Simulation summary

When Ti(N(CH3)2)2(NH2)Cl2 adsorbed on N/Ti-terminated TiN(100) is calculated with rev-vdW-DF2, the q_ads (Bader) is -1.07 e, the ΔΦ upon adsorption (1 adsorbate per 1.34 nm²) is 1.12 eV and the maximum harmonic vibrational wavenumber of the adsorbate is 3452 1/cm.